First-principles data

the gas-phase dissociative ionization e⁻ + SiMeI3 → SiI3 + CH3⁺ + 2 e⁻ / CCSD(T)//ωB97X-D3(BJ) (remark: not checked against measurements) / thermochemical reaction threshold ΔE(0 K): 13.42 eV
diamond cubic elemental silicon (Fd-3m), Ba on a lattice site (Ba<sub>Si</sub>) / G₀W₀@r²SCAN + r²SCAN relaxation energies (remark: not converged with the cell's size; not checked against measurements) / (+/0) donor level above the valence band: 0.59 eV / acceptor ionization energy (0/-): 0.94 eV; vs lab value: Si (Fd-3m): defect level below the conduction band = 0.32 eV (for Ba, donor), defect level above the valence band = 0.5 eV (for Ba, acceptor)
CF<sub>3</sub>⁺ + AlH<sub>2</sub> + 2e⁻ fragmentation channel of gas-phase AlH<sub>2</sub>(CF<sub>3</sub>) under electron impact / B2GP-PLYP-D3(BJ)//ωB97X-D3(BJ) (remark: not checked against measurements) / thermochemical reaction threshold ΔE(0 K): 12.40 eV
bare Si(001)-2×1 surface, reaction SiH3CH3(g) → SiH2CH3* + H* (dissociative adsorption; SiH2CH3 goes to the Ge atom and H to the Si atom) at neighbouring atoms of two dimers in one row (bare Si and bare Ge), 2.36 nm² surface cell / r²SCAN+rVV10 (remark: not checked against measurements) / adsorption energy of the reactant before it reacts (negative values mean binding): -0.57 eV